Calculated properties

With r2SCAN, we obtain for Y3Sc2Pt3 [P63/mcm] a ρ_calc of 8.88 g/cm3, a ΔE vs. competing phases of 30 meV per atom, an E_coh per atom of 5.78 eV per atom and a total density of states (TDOS) at EF of 0.90 per eV per atom.
With r2SCAN, we obtain for FeIr2Zn2 [I4/mmm] a cell volume per atom of 13.5 Å³/atom.
Calculations on Sr10V6O25 [P-6] with r2SCAN yield a ⟨γ⟩_Wulff of 0.73 J m⁻², a Wulff shape flatness of 1, an elongation of the Wulff polyhedron of 1.03, a sphericity of the Wulff shape of 0.95 and a 5 nm particle formation energy of -3.013 eV per atom.
With r2SCAN, we obtain for SrNiBN [P4/nmm] a rigidity modulus of 63 GPa and an elastic modulus (E) of 160 GPa.
Calculations on SmTiO2N [P21] with HSE06 (remark: 4f levels left out) yield a calculated lowest direct bandgap of 3.01 eV.
With r2SCAN+rVV10, we obtain for Bi12SbO20 [I23] (remark: the magnetic order is undecided) a highest magnetic moment on any atom of 0.13 μB and a magnetization of 0.02 T.
Calculations on LaBiHfO6 [P312] with r2SCAN yield a ρ_calc of 7.58 g/cm3, a ΔE vs. competing phases of 73 meV per atom and an E_coh per atom of 5.94 eV per atom.
Calculations on Cs2MgGeTe4 [Fddd] with HSE06 yield a calculated energy gap of 1.36 eV.
With r2SCAN, we obtain for silver fluoride(10-11) surface [P63/mmc] a surface formation energy of 0.46 J m⁻².
With r2SCAN, we obtain for Hf2Ta4Rh5Ir2Sb7(0 0 1) surface [C2] an ionization potential (IP) of 4.33 eV.
With r2SCAN+rVV10, we obtain for MgSn2Te4 [R-3m] a net spin moment of 0.00 μB per atom.
With r2SCAN, we obtain for Sc2V2O7(3 3 1) surface [Fd-3m] a surface formation energy of 0.92 J m⁻².